formula & symmetry & case & expt. & theory & remark & surface energy [J/m^2] \\
\hline
triclinic WLiNa$_3$O$_5$ (010) & P-1, No. 2 & 11.4 Å film & - & PET-OMAD-S (machine-learned potential) & - & 0.83 \\
orthorhombic Ga$_2$PtCa (001) & Cmcm, No. 63 & 13.8 Å film & - & r2SCAN+SOC & - & 1.15 \\
tetragonal TiSc$_4$Sb$_5$ (110) & I4/mmm, No. 139 & 11.5 Å film & - & HSE06 & doubtful: it includes the strain energy of another functional's geometry & 0.53 \\
monoclinic PbLiCsSe$_2$ (001) & C2/m, No. 12 & 9.8 Å film & - & HSE06 & - & 0.11 \\
orthorhombic Ga$_6$PdRu$_5$ (001) & Immm, No. 71 & 12.7 Å film & - & PET-OMat-S (machine-learned potential) & - & 1.56 \\
Hf3Mn2Ir & P4/mmm & (110) surface, 8.9 Å film & - & LDA & doubtful: it includes the strain energy of another functional's geometry & 2.67 \\
MgLa2ZrO6 & P21/c & (010) surface, 11.5 Å film & - & TM & doubtful: it includes the strain energy of another functional's geometry & 1.34 \\
tetragonal AlScN$_2$ (110) & P4/nmm, No. 129 & 10.8 Å film & - & r2SCAN & - & 1.07 \\
hcp Au & P63/mmc & (11-20) surface, 7.2 Å film & Au (Fm-3m): mean surface energy 1.41 J/m² (near melting point) & EAM (force field) & - & 0.96 \\
tetragonal Cd$_2$Hg (001) & I4/mmm, No. 139 & 4.3 Å film & - & r2SCAN & - & 0.64 \\
orthorhombic PtRb$_2$Te$_2$ (100) & Immm, No. 71 & 10.0 Å film & - & HSE06 & doubtful: it includes the strain energy of another functional's geometry & 0.69 \\
ZrTe2 & C2/m & (100) surface, 9.5 Å film & - & HSE06 & doubtful: it includes the strain energy of another functional's geometry & 0.42 \\
tetragonal NiTe (nickel(II) telluride) & I4/m, No. 87 & (100) face, 9.0 Å film & - & r2SCAN & - & 0.63 \\
tetragonal Ra$_2$GeO$_4$ (001) & I4/mmm, No. 139 & 20.0 Å film & - & PET-MAD-S 1.6 (machine-learned potential) & - & 0.29 \\
Ag3CuIn3 & P63/mmc & (10-11) surface, 7.6 Å film & - & PET-OMAD-S (machine-learned potential) & - & 0.84 \\
tetragonal Pt$_5$Fe$_4$ (110) & I4/mmm, No. 139 & 5.7 Å film & - & PBEsol & - & 2.62 \\
cubic Ru (ruthenium) & Fm-3m, No. 225 & (110) face, 12.0 Å film & - & AM05 & doubtful: it includes the strain energy of another functional's geometry & 3.28 \\
hexagonal CoW (10-10) & P6$_3$/mmc, No. 194 & 8.3 Å film & - & HSE06 & doubtful: it includes the strain energy of another functional's geometry & 3.36 \\
monoclinic Ru$_2$Si (001) & C2/m, No. 12 & 10.8 Å film & - & PBEsol & - & 2.82 \\
tetragonal ZrCaP (100) & P4/nmm, No. 129 & 10.2 Å film & - & HSE06 & doubtful: it includes the strain energy of another functional's geometry & 1.24 \\
copper molybdate-III (010) & - & 14.5 Å film & - & PBEsol & not the ground state & 0.81 \\
orthorhombic SnAg$_2$Te$_3$ (110) & Cmc2$_1$, No. 36 & 6.7 Å film & - & LDA & doubtful: it includes the strain energy of another functional's geometry & 0.34 \\
tetragonal Sc$_2$SbTe (110) & P4/mmm, No. 123 & 14.5 Å film & - & LDA & doubtful: it includes the strain energy of another functional's geometry & 0.65 \\
tetragonal BiSn$_4$Te$_5$ (110) & I4/m, No. 87 & 21.1 Å film & - & optB86b-vdW & doubtful: it includes the strain energy of another functional's geometry & 0.43 \\
orthorhombic LaBaSi$_2$ (100) & Cmcm, No. 63 & 9.1 Å film & - & r2SCAN & - & 0.95 \\
hexagonal AuSrP (11-20) & P-6m2, No. 187 & 6.4 Å film & - & PBEsol & - & 0.94 \\
Zr5In3 & Fmmm & (110) surface, 7.6 Å film & - & HSE12 & doubtful: it includes the strain energy of another functional's geometry & 1.51 \\
monoclinic Au$_4$Pd$_3$Sc$_2$ (100) & C2/m, No. 12 & 8.6 Å film & - & PBEsol & - & 1.73 \\
hexagonal Hg (mercury) & P6$_3$/mmc, No. 194 & (10-10) face, 11.0 Å film & - & PBEsol & - & 0.29 \\
hexagonal BaIrO$_3$ (barium iridate) & P6$_3$mc, No. 186 & (11-20) face, 11.4 Å film & - & MACE-MPA-0 (machine-learned potential) & - & 0.68 \\
trigonal NbTa$_2$ (10-10) & P-3m1, No. 164 & 16.1 Å film & - & PBEsol & - & 2.97 \\
tetragonal In$_3$Ti$_2$ (100) & P4/m, No. 83 & 10.1 Å film & - & r2SCAN+SOC & doubtful: it includes the strain energy of another functional's geometry & 1.27 \\